DFT results

HISS run on Ag5Sn, thin (010)-oriented layer, parent-cubic {110} orientation, thickness of about 9 Å, with replacement of the outermost silver by indium finished: electron work function = 3.94 eV
PBEsol run on Sc6Sn2O (Fm-3m) finished: formation energy from the elements = -1.12 eV/atom
r2SCAN run on FePt2Ta (I4/mmm), (100) face, 7.7 Å thick finished: DOS within ~0.2 eV of EF = 0.852 states/eV per atom, spin polarization around the Fermi energy = -18.68 %, largest local magnetic moment (spin contribution) = 3.238 μ_B
r2SCAN run on AlAuS2 (R-3m) finished: a = 3.541 angstrom, lattice parameter c = 21.43 angstrom, density ρ = 6.168 g/cm3, average nearest-neighbour interatomic distance = 2.327 angstrom, shortest interatomic distance = 2.300 angstrom
r²SCAN+D3(BJ) run on IrSiTa (Pnma), (001) face, 7.3 Å thick finished: surface energy σ = 3.47 J m-2
r²SCAN+rVV10 run on HgMnO3 (R-3), neutral Hg-on-Mn antisite, 40-atom cell, from the pure elements finished: defect formation energy = 7.52 eV
HSE06 run on Cd2K3RbSn2 (Pm), neutral Cu interstitial defect, 32 atoms/cell finished: theoretical energy gap between occupied and unoccupied states = 0.000 eV
MS0 run on I2S2Zr (P-1), 2D slab, layer count 3 finished: ionisation energy = 6.23 eV
vdW-DF2 run on ordered Zr0.5Ti0.5S2 (C2/m), substitutional Br on the S site (next to 2 Ti and 1 Zr), 1 of 24 replaced (remark: doubtful) finished: net magnetic moment of the simulation cell (spin only) = 0.378 μ_B, largest local magnetic moment (spin contribution) = 0.109 μ_B
SG4 run on Ag3Al (R-3m), (11-20) face, 7.2 Å thick finished: theoretical band gap = 0.00 eV
LDA run on InGaO2 (R-3m), (10-10) surface, 4.3 Å film (remark: doubtful: it includes the strain energy of another functional's geometry) finished: surface energy σ = 1.31 J m-2
r2SCAN run on Sc2NiAl (P4/mmm), (110) surface, 6.8 Å film finished: surface energy σ = 1.49 J m-2
r2SCAN run on AlCuRh2 (Fm-3m), (110) face, 10.4 Å thick (remark: doubtful) finished: DOS within ~0.2 eV of EF = 0.842 states/eV per atom
DD-RSH-CAM run on WAlO4 (C2/m) finished: theoretical max. energy gap near EF = 3.052 eV, theoretical energy gap between occupied and unoccupied states = 3.052 eV
vdW-DF-cx run on HNSr (Pnma), (010) face, 7.8 Å thick finished: ionisation energy = 3.18 eV
PBEsol run on Ga2Al4N3As3 (P3m1), Si substituting for Al (next to 4 As), 1 in 12 finished: substitutional energy = 0.71 eV
PBEsol run on TiRhCoZn (F-43m), neutral Co-on-Zn antisite, 32-atom cell, from the pure elements finished: defect formation energy = 1.58 eV
PBEsol run on In3Pt2 (P-3m1), substitutional Cu on the In site (6-fold site), 1 of 18 replaced finished: DOS within ~0.4 eV of EF = 0.255 states/eV per atom
PBEsol run on Ti3VGe4Si4 (C2), neutral Si-on-Ge antisite (next to 3 Ge, 2 Si, 2 Ti and 3 V), 36-atom cell finished: DOS within ~0.4 eV of EF = 0.345 states/eV per atom
r2SCAN run on Au2Sn (I4/mmm), (101) face, 6.8 Å thick finished: electron work function = 4.47 eV
LDA run on Al2As3B (Imm2), (100) face, 11.2 Å thick finished: theoretical direct band gap = 1.011 eV
OFR2 run on Ba2Ga3Ge (P6/mmm) (remark: doubtful: it includes the strain energy of another functional's geometry) finished: formation energy from the elements = -0.60 eV/atom
HSE12 run on CrW (Pm-3m), (110) face, 6.4 Å thick (remark: doubtful: it includes the strain energy of another functional's geometry) finished: surface energy σ = 4.17 J m-2
r2SCAN run on D019 MoCo3 (P63/mmc), Au substituting for Mo, 1 in 6 finished: DOS within ~0.4 eV of EF = 0.867 states/eV per atom, spin polarization around the Fermi energy = -24.28 %, net magnetic moment of the simulation cell (spin only) = 16.43 μ_B, largest local magnetic moment (spin contribution) = 1.347 μ_B